First-principles data

| Crystal | Space group | System | Method | Remark | Result |
|---|---|---|---|---|---|
| tetragonal TaVC$_2$ | No. 123 | oxygen atom occupying a carbon lattice site (O$_{C}$) (next to 4 Ta and 2 V), 1 in 16 | PBEsol | doubtful | substitution energy E$_{sub}$ -2.92 eV |
| orthorhombic LaLuTe$_6$ | No. 38 | atomically thin sheet, 1 layer | optB88-vdW | - | workfunction 5.15 eV |
| In2Ga4P3Sb3 | Pmm2 | neutral Ga-on-Sb antisite (site 2 of 2), 24-atom cell | r2SCAN+SOC | - | density of states N(E) averaged over approximately E$_F$ ± 0.4 eV 0.159 states/eV per atom |
| (0001) rhombohedral Sb surface | - | 11.0 Å film | LDA | doubtful: the k-mesh, or the interpolation on it, may be too coarse | density of states N(E) averaged over approximately E$_F$ ± 0.2 eV 0.073 states/eV per atom |